| crystal | symmetry | case | functional | result |
|---|---|---|---|---|
| VIr3 | Pm-3m | Mg substituting for V, 12.5% Mg | r²SCAN | DOS near EF (about ±0.4 eV) 0.577 states/eV per atom |
| In2PdCa | - | (001) slab, film thickness ~8 Å | r²SCAN | DOS near EF (about ±0.2 eV) 0.696 states/eV per atom |